1. hexagonal MnGa2Al6 (P-62c): BEEF-vdW volume 15.7 Å³ per atom
2. tetragonal ZrRe2Pd9 (P4/mmm): PET-OMat-S (machine-learned potential) volume 15.6 Å³ per atom